cubic monocalcium silicate perovskite (space group Pm-3m, cubic), -1.5% equibiaxial strain in (001) by r2SCAN => conduction-band effective mass 0.39 m_0
triclinic C$_{14}$H$_{12}$N$_2$S$_4$ (space group P-1, triclinic), P = 2 GPa by HSE06+D3(BJ) => calculated lowest direct band-gap energy E$_{dir}$ 1.559 eV
orthorhombic TiNiPt$_2$AlGa (space group Amm2, orthorhombic) by HSE06 => calculated bandgap 0.0 eV
In2GaBAs4 (space group I-42m) by r2SCAN => C$_{33}$ 122.6 GPa, C$_{44}$ 53.41 GPa, polycrystalline Poisson's ratio ν (Hill average) 0.255, calculated Vickers hardness (empirical relation) 6.468 GPa, speed of sound (longitudinal, polycrystalline) 4.840 km/s, shear sound speed (polycrystalline) 2.776 km/s
TiRuAl2 (space group F-43m) by MVS => calculated lowest direct band-gap energy E$_{dir}$ 0.961 eV
Ca2Se3 (space group P-1) by PET-OMAD-S (machine-learned potential) => bulk modulus B$_0$ 45 GPa
trigonal Mg$_2$TaSe$_3$ (space group P-3m1, trigonal) by WC (remark: doubtful: it includes the strain energy of another functional's geometry) => ΔE$_f$ -0.8 eV per atom
ThCr2Si2-type BaPd$_2$As$_2$ (space group I4/mmm, tetragonal), P = 3 GPa by r2SCAN => mean atomic volume 21 Å3/atom